First-principles data

[r²SCAN] Ca5AuIn4 (P4/mmm): 450 nm reflectance = 55 %, 550 nm reflectance = 57 %, 633 nm reflectance = 66 %, 650 nm reflectance = 67 %
[r²SCAN] Y3Au2Zn2Si4 (Immm): 450 nm reflectance = 46 %, 550 nm reflectance = 47 %, 633 nm reflectance = 49 %, 650 nm reflectance = 49 %
[r²SCAN] Y3Mg2RhIr2In (Amm2): 450 nm reflectance = 55 %, 550 nm reflectance = 54 %, 633 nm reflectance = 55 %, 650 nm reflectance = 56 %
[r²SCAN] ScNbMn4 (R3m): 450 nm reflectance = 51 %, 550 nm reflectance = 55 %, 633 nm reflectance = 55 %, 650 nm reflectance = 55 %
[r²SCAN] YPd6Cu5 (Cmmm): 450 nm reflectance = 56 %, 550 nm reflectance = 55 %, 633 nm reflectance = 55 %, 650 nm reflectance = 55 %
[r²SCAN] NbRh5 (Cmmm): 450 nm reflectance = 68 %, 550 nm reflectance = 68 %, 633 nm reflectance = 70 %, 650 nm reflectance = 70 %
[r²SCAN] Y5RuAg4 (P4/mmm): 450 nm reflectance = 36 %, 550 nm reflectance = 47 %, 633 nm reflectance = 51 %, 650 nm reflectance = 51 %
[r2SCAN+rVV10] La6BiP2Te3 (C2/m): 450 nm reflectance = 32 %, 550 nm reflectance = 28 %, 633 nm reflectance = 24 %, 650 nm reflectance = 24 %